Computed values

Calculations on Pd3Tl2TeS [R3m] with DFT (r2SCAN) yield a formation energy from the elements of -0.36 eV per atom.

With Boltzmann equation in PET-MAD, on a structure that the potential relaxed and DFT didn't, we obtain for Sr2SeCl2 [P-3m1] (temperature: 300) an orientationally averaged κph at T = 300 K from the BTE with MLIP force constants of 1.71 W/(m·K), a MLIP-BTE lattice thermal conductivity κL in the best-conducting direction at 300 K of 1.79 W/(m·K), a smallest principal value of the MLIP-based BTE lattice thermal conductivity tensor at 300 K of 1.55 W/(m·K), a κph anisotropy ratio (max/min, 300 K, MLFF + BTE) of 1.16, an average isotopically pure lattice thermal conductivity at 300 K (BTE, machine-learning potential) of 1.73 W/(m·K) and an average phonon linewidth-to-frequency ratio at 300 K from the Boltzmann transport equation with a machine-learned interatomic potential of 3.8 %.

Calculations on IrPt2Zn5 [Pnma] with r²SCAN+rVV10 yield a formation energy from the elements of -0.40 eV per atom.

Calculations on NiGa3 [P4/mmm] with DFT (r2SCAN) yield a net magnetization of 0.00 μB/atom.